Calculated properties

At the hybrid DFT (HSE06) level, a complex of silicon replacing boron and oxygen replacing nitrogen in hexagonal BN (q = -2, C1, experimental lattice constants) shows a shortest O–B bond length at the defect of 1.345 angstrom.
According to PBEsol at r2SCAN's lattice, a complex of oxygen replacing arsenic and boron replacing gallium in GaAs (defect charge -1, Cs point symmetry) has an O–B bond length at the defect (64-site supercell, single k-point) of 1.321 angstrom.